{"compound": "Zn3STe2", "space_group": "P63mc, no. 186", "system": "V_S (q = 0), 36-atom cell, from the pure elements", "method": "DFT (r2SCAN)", "defect formation enthalpy ΔH_f [eV]": 3.38}